First-principles data

| formula | space group | theory | states at the Fermi level per eV per atom of its element (Ta 5d) | states at the Fermi level per eV per atom of its element (Nb 4d) | states at the Fermi level per eV per atom of its element (Pt 5d) |
|---|---|---|---|---|---|
| intermetallic Ta₆NbPt | Amm2 | r2SCAN | 0.78 | 0.69 | 0.25 |